Computed values

Task: estimate the r²SCAN+U+rVV10 result for the (110) surface plane of chalcocyanite (CuSO4).
Answer: surface energy 0.66 J/m2

Task: estimate the r2SCAN meta-GGA result for the (11-1) surface plane of monoclinic O9 Sc5 Sr2 in No. 12.
Answer: surface energy 1.33 J/m2